First-principles data

Formula & Space group & Method & K$_{0}$ [GPa] \\
\hline
NbCo$_{3}$Ga$_{2}$ & P4/mmm, tetragonal & DFT-r2SCAN & 160 \\
Cu$_{5}$In & P$\bar{6}$2m, hexagonal & DFT-r2SCAN & 135 \\
ZrNb$_{4}$ & C2/m, monoclinic & DFT-r2SCAN & 148 \\
Ti$_{4}$SnBiN$_{2}$ & P$\bar{6}$m2, hexagonal & DFT-r2SCAN & 140 \\
Zr$_{5}$As$_{2}$Te$_{4}$ & R$\bar{3}$m, rhombohedral & r²SCAN+rVV10 & 60 \\
Mg$_{8}$AgIn$_{2}$ & P4/mmm, tetragonal & DFT-r2SCAN & 45 \\
Zr$_{4}$RhPd & P4/mmm, tetragonal & DFT-r2SCAN & 134 \\
YTa$_{7}$O$_{19}$ & P$\bar{6}$c2, hexagonal & DFT-r2SCAN & 201 \\
Mg$_{2}$Rh$_{5}$Si$_{2}$Sb & P4/mbm, tetragonal & DFT-r2SCAN & 165 \\
YHf$_{4}$Rh$_{5}$ & P4/mmm, tetragonal & DFT-r2SCAN & 159 \\
VCoRuPt & Pmmm & DFT-r2SCAN & 218 \\
MnCuZn6 & P4/mmm & DFT-r2SCAN & 106 \\
TiV$_{5}$ & P$\bar{1}$, triclinic & DFT-r2SCAN & 143 \\
MgCu$_{7}$ & Fm$\bar{3}$m, cubic & DFT-r2SCAN & 135 \\
CaYNi$_{4}$Sn$_{2}$ & P$\bar{6}$m2, hexagonal & DFT-r2SCAN & 66 \\
V$_{3}$Ni$_{4}$As$_{4}$ & Pm, monoclinic & DFT-r2SCAN & 138 \\
Ni$_{3}$(BO$_{3}$)$_{2}$ kotoite & - & r²SCAN+U & 168 \\
MoNi2B4 & Immm & DFT-r2SCAN & 294 \\
LaY$_{4}$P$_{5}$ & Immm, orthorhombic & DFT-r2SCAN & 86 \\
Li2Ni3(P2O7)2 & P21/c & r²SCAN+U & 91 \\
NiAs-type TiSb & P6$_{3}$/mmc, hexagonal & DFT-r2SCAN & 95 \\
HgC3NH4Cl2 & P-1 & r²SCAN+rVV10 & 14 \\
La$_{2}$Mg$_{4}$PdPt & Amm2, orthorhombic & DFT-r2SCAN & 60 \\
BaSn(AsO$_{4}$)$_{2}$ & P$\bar{3}$, trigonal & DFT-r2SCAN & 47 \\
CaBiCr$_{2}$O$_{6}$ & Pmn2$_{1}$, orthorhombic & r²SCAN+U & 189 \\
K$_{3}$HS$_{2}$O$_{8}$ & C2/c, monoclinic & DFT-r2SCAN & 29 \\
BaGa$_{2}$Ge$_{2}$O$_{8}$ & P2$_{1}$/c, monoclinic & DFT-r2SCAN & 65 \\
FeGe$_{2}$F$_{6}$ & C2/c, monoclinic & r²SCAN+U+rVV10 & 24 \\
antiperovskite Ho$_{3}$InN & - & DFT-r2SCAN & 98 \\
Sr2Zn5Al3 & P-4m2 & DFT-r2SCAN & 57 \\
Tb$_{2}$Cr$_{2}$C$_{3}$ & C2/m, monoclinic & DFT-r2SCAN & 155 \\
Sc$_{3}$PtC & Imma, orthorhombic & DFT-r2SCAN & 121 \\